Computed values

Hf$_2$TiGeO$_8$ [P2], neutral missing Hf atom (site 2 of 2), 36-atom cell, from the pure elements | PBEsol (remark: doubtful: two programs disagree under PBEsol) | formation energy 15.8 eV
SnGeSi$_4$ [I$\bar{4}$m2], neutral missing Si atom (next to 2 Ge and 2 Si), 30-atom cell, from the pure elements | r2SCAN | formation energy 3.5 eV
Ga$_6$AlP$_5$As$_2$ [Cm], neutral missing P atom (site 5 of 5), 42-atom cell, from the pure elements | HSE06 | formation energy 4.3 eV
InGa7P2As6 [P1], neutral As vacancy (site 1 of 6), 32-atom cell, from the pure elements | LDA (remark: doubtful: it includes the strain energy of another functional's geometry) | formation energy 2.7 eV
Co2AuS4 [I41/amd], neutral Au vacancy, 28-atom cell, from the pure elements | HSE06 (remark: doubtful: it includes the strain energy of another functional's geometry) | formation energy 1.4 eV
Ga$_3$BAs$_4$ [P1], neutral missing Ga atom (site 3 of 3), 32-atom cell, from the pure elements | SevenNet-l3i5 (machine-learned potential) | formation energy 1.6 eV
Rh2AgSe4 [I41/amd], neutral Ag-on-Rh antisite, 28-atom cell, from the pure elements | r²SCAN+rVV10 (remark: doubtful: it includes the strain energy of another functional's geometry) | formation energy 1.9 eV
Ti$_3$VPdSi$_3$ [Pm], neutral vanadium-on-Pd antisite defect, 32-atom cell, from the pure elements | HSE06 (remark: doubtful: it includes the strain energy of another functional's geometry) | formation energy -0.3 eV